With r2SCAN meta-GGA, we obtain for rock-salt CdS a Cd root mean square displacement (1D RMSD) at 0 K of 0.043 Å and a S root mean square displacement (1D RMSD) at 0 K of 0.057 Å. With r²SCAN+SOC, we obtain for p-type carriers in WO8P2 (#12) (remark: The holes are so heavy that they may hop rather than move in bands, which the calculation assumes) a 600 K Seebeck coefficient when doped to 1e+18 carriers per cubic centimeter of 766 uV/K, a 600 K Seebeck coefficient when doped to 1e+19 carriers per cubic centimeter of 567 uV/K, a 600 K Seebeck coefficient when doped to 1e+20 carriers per cubic centimeter of 368 uV/K and a 600 K Seebeck coefficient when doped to 1e+21 carriers per cubic centimeter of 161 uV/K.